When an Al vacancy in AlPt (space group P2₁3) is calculated with RPBE (remark: the same calculation in r2SCAN missed its lab check on diffusion in compounds), the diffusion barrier is 0.98 eV and the sum of defect formation energy and migration barrier, stoichiometric crystal at 300 °C is 2.45 eV.
When diffusion of the interstitial O in bulk Al3Sc is calculated with r2SCAN (remark: this method missed its lab check), the migration barrier Em is 0.59 eV.
We ran PBEsol on interstitial Mn diffusion in cubic In₂O₃ (path: the lowest for long-range travel, charge +3) (remark: depends on the cell's size; not checked against measurements) and found that its diffusion barrier is 0.63 eV.
When a Mo vacancy in Mo₃Al₈ (space group C2/m) (β = 101°) is calculated with r2SCAN (remark: this method missed its lab check on diffusion in compounds; a lower path may exist; uses lower magnetic states in which it wasn't relaxed; the path runs obliquely to this direction), the activation energy for migration along [100] is 4.55 eV and the diffusion activation energy Q along the a axis, defect formation plus migration, stoichiometric composition at 300 °C is 6.42 eV.
We ran RPBE on a surface Al vacancy on Al-terminated Ru₂Al₃(101) (Os₂Al₃ structure) (unreconstructed surface, lowest-energy termination) (remark: the same calculation in r2SCAN missed its lab check on pure metals' adatoms; this ideal face wouldn't be stable in equilibrium; uses lower magnetic states in which it wasn't relaxed) and found that its activation energy for migration along [010] is 1.07 eV, its diffusion activation energy parallel to [010], including the defect formation energy, for the stoichiometric crystal at 300 °C is 1.87 eV, its energy barrier to migration at right angles to [010] is 1.62 eV and its Q⊥ (E_f + Em) for diffusion perpendicular to [010], stoichiometric crystal at 300 °C is 2.43 eV.
When the Al vacancy on Al/Cu-terminated C2/m CuAl(100) (ideal cut, lowest-energy termination, cell with β = 125°) is calculated with r2SCAN (remark: this method missed its lab check on pure metals' adatoms; its lowest form is Al vacancy plus Cu vacancy plus Cu adatom; this ideal face wouldn't be stable in equilibrium), the activation energy for migration along [01̄0] is 0.90 eV, the diffusion activation energy parallel to [01̄0], including the defect formation energy, for the stoichiometric crystal at 300 °C is 1.73 eV, the hopping barrier along [01̄0] measured from the deepest metastable state on the hop path is 0.79 eV, the transition-state energy relative to the unreconstructed defect for migration along [01̄0] is 0.59 eV, the energy barrier to migration at right angles to [01̄0] is 1.90 eV and the Q⊥ (E_f + Em) for diffusion perpendicular to [01̄0], stoichiometric crystal at 300 °C is 2.73 eV.
When interstitial Ag diffusion in monoclinic HfO₂ (path: the lowest for long-range travel within one plane, charge +2) is calculated with HSE06 (remark: not checked against measurements), the diffusion barrier is 2.88 eV.
We ran r2SCAN on diffusion of the Ru vacancy along the Σ7 (321)[-111] symmetric tilt grain boundary in CsCl-type RuAl (remark: not checked against measurements) and found that its migration energy barrier in the [1̄11] direction is 2.17 eV, its migration energy barrier in the [14̄5] direction is 2.17 eV, its excess migration barrier over bulk for the easiest direction is 0.06 eV and its migration barrier in the easiest direction minus the bulk's, plus the segregation energy is -0.94 eV.
We ran HSE06 on As migration by the vacancy mechanism in diamond cubic Si (space group Fd-3m) (path: the lowest for long-range travel, on Si's site, paired with a vacancy of Si, charge -1) (remark: a change of spin could lower the barrier) and found that its diffusion barrier is 1.37 eV.
We ran PBEsol on r2SCAN geometries on vacancy-assisted Co migration in MoP (space group P6̄m2) (occupying the P lattice site, associated with a missing P atom) (remark: not checked against measurements; an upper bound; activation energies built on it missed their lab check) and found that its migration barrier within the (001) plane is 1.79 eV, its upper bound on the barrier to 3D long-range migration, Em is 3.18 eV and its peak energy of the highest impurity–vacancy exchange step, measured from the most strongly bound impurity–vacancy pair is 0.62 eV.
We ran RPBE on the Ru adatom on Si-terminated CsCl-type RuSi(210) (ideal cut, lowest-energy termination) (remark: the same calculation in r2SCAN missed its lab check on pure metals' adatoms; uses lower magnetic states in which it wasn't relaxed; this ideal face wouldn't be stable in equilibrium) and found that its activation energy for migration along [001] is 1.16 eV and its diffusion activation energy parallel to [001], including the defect formation energy, for the stoichiometric crystal at 300 °C is 2.08 eV.
We ran PBEsol on r2SCAN geometries on vacancy-assisted Ru migration in IrO₂ (space group P4₂/mnm) (occupying the Ir lattice site, associated with a missing Ir atom) (remark: not checked against measurements; a lower path may be missing; activation energies built on it missed their lab check) and found that its migration barrier in all three dimensions is 4.50 eV and its peak energy of the highest impurity–vacancy exchange step, measured from the most strongly bound impurity–vacancy pair is 4.20 eV.